Task: estimate the PBEsol ΔSCF on HSE06 geometries result for a Zr atom (bonded to 6 O at 1.94 to 2.64 Å; 2.1 Å from the defect's centre; 4.6 Å into the amorphous ZrO2 from the interface) at an O vacancy (charge +1; spin moment 1 μB; 5.7 Å into the amorphous ZrO2 from the interface) in a stack of amorphous ZrO2 on amorphous Al2O3 (remark: atoms' shifts narrowly missed their lab check; one small model of the interface).
Answer: Zr 3d chemical shift due to initial-state effects, relative to the same atom in the defect-free system 0.05 eV

Task: estimate the r2SCAN ΔSCF result for F on O's site next to Ga on Zr's site in monoclinic ZrO2 (P21/c) (charge -2, on the O site with 3 Zr at 2.05 to 2.16 Å, atom: Zr with 6 O at 2.05 to 2.25 Å and 1 F at 2.21 Å, 2.2 Å from the defect) (remark: such values missed their lab check, which had only other elements).
Answer: initial-state contribution to the Zr 3d core-level shift relative to the perfect crystal -0.22 eV